Calculated properties

PET-OMat-S (machine-learned potential) run on tetragonal LiAsCr₄O₈ (I-4m2, no. 119), ε_biax = +1% in the (001) plane (remark: doubtful) finished: total energy per atom referenced to zero strain = 1.493 meV per atom, direction-averaged in-plane stress σ_ip (positive for tension) = 2.064 GPa
MACE-MPA-0 (machine-learned potential) run on tetragonal FeCo₄ (I4/mmm, no. 139), -1% strain applied along the [100] axis finished: total energy per atom referenced to zero strain = 0.482 meV per atom, uniaxial stress σ (positive in tension) = -1.395 GPa
PBEsol run on monoclinic In₂Au₂O₃S₃ (C2, no. 5), +2% biaxial strain parallel to (100), zero out-of-plane strain finished: total energy per atom referenced to zero strain = 4.488 meV per atom, direction-averaged in-plane stress σ_ip (positive for tension) = 2.257 GPa
SevenNet-l3i5 (machine-learned potential) run on tetragonal ZrS (zirconium monosulfide) (P4/nmm, no. 129), ε_biax = -0.75% in the (001) plane finished: total energy per atom referenced to zero strain = 1.579 meV per atom, direction-averaged in-plane stress σ_ip (positive for tension) = -1.966 GPa
PET-OMAD-S (machine-learned potential) run on cubic Pb₂Nb₂O₇ (Fd-3m, no. 227), ε_biax = -2.4% in the (001) plane finished: total energy per atom referenced to zero strain = 12.01 meV per atom, direction-averaged in-plane stress σ_ip (positive for tension) = -5.934 GPa
PBE run on LiInS2 (Pna21), +1.5% shear strain between [100] and [010] finished: total energy per atom referenced to zero strain = 0.280 meV per atom, shear stress = 0.257 GPa
PET-MAD-S 1.6 (machine-learned potential) run on TaNbCN (P4/mmm), -2.4% biaxial strain in the (100) plane finished: total energy per atom referenced to zero strain = 16.65 meV per atom, direction-averaged in-plane stress σ_ip (positive for tension) = -10.74 GPa
Stillinger-Weber (force field) run on tetragonal CdZnHg₂Te₄ (P-42m, no. 111), uniaxial ε_[001] = +3%, ε_⊥ = 0 finished: total energy per atom referenced to zero strain = 5.647 meV per atom, uniaxial stress σ (positive in tension) = 1.842 GPa
PET-OMat-S (machine-learned potential) run on ZrTi3O8 (C222), +2.4% biaxial strain in the (100) plane finished: total energy per atom referenced to zero strain = 8.480 meV per atom, direction-averaged in-plane stress σ_ip (positive for tension) = 4.508 GPa
PET-OMat-S (machine-learned potential) run on orthorhombic PdNiGeSi (Pmn2₁, no. 31), +1% biaxial strain parallel to (100), zero out-of-plane strain finished: total energy per atom referenced to zero strain = 2.597 meV per atom, direction-averaged in-plane stress σ_ip (positive for tension) = 2.826 GPa
PBEsol run on In2AsSb (P-4m2), +2% biaxial strain in the (001) plane (remark: doubtful) finished: total energy per atom referenced to zero strain = 4.386 meV per atom
MACE-MPA-0 (machine-learned potential) run on alpha′-Ag₃In (Pm-3m, no. 221), +3% strain applied along the [001] axis finished: total energy per atom referenced to zero strain = 1.755 meV per atom, uniaxial stress σ (positive in tension) = 1.042 GPa